Calculated properties

Within DFT-r2SCAN, Hf3Ru2Cu (P4/mmm, no. 123) is found to have a ρph(300 K) along c of 36.30 micro-ohm cm and a mean free path le of conduction electrons at 300 K of 8.632 nm.
V3WAl2C2 (P3m1, no. 156) was studied in DFT-r2SCAN (remark: doubtful), where its ρph(300 K) along c equals 73.80 micro-ohm cm.
La2ZnO2 (I4/mmm) was studied in DFT-PBEsol, where its ρph(300 K) along c equals 204.3 micro-ohm cm and its electron-phonon mass enhancement parameter λ equals 1.252.
Within DFT-r2SCAN, Nb3CN2 (P-62m, no. 189) is found to have a ρph(300 K) along c of 28.29 micro-ohm cm, an electron-phonon mass enhancement parameter λ of 0.317 and a mean free path le of conduction electrons at 300 K of 5.980 nm.
Within DFT-r2SCAN, LaRuBN (P4/nmm) is found to have a ρph(300 K) along c of 147.8 micro-ohm cm and a mean free path le of conduction electrons at 300 K of 4.253 nm.
TaTiB4 (P6/mmm, no. 191) was studied in DFT-r2SCAN (remark: doubtful: two programs disagree under PBEsol), where its ρph(300 K) along c equals 5.714 micro-ohm cm.
Within DFT-r2SCAN, ZrCdCu (P-6m2, no. 187) (remark: doubtful) is found to have a ρph(300 K) along c of 23.64 micro-ohm cm.
Within DFT-PBEsol, ordered Ba0.5Ca0.5MoN (P-4m2, no. 115) (remark: doubtful) is found to have a ρph(300 K) along c of 53.75 micro-ohm cm.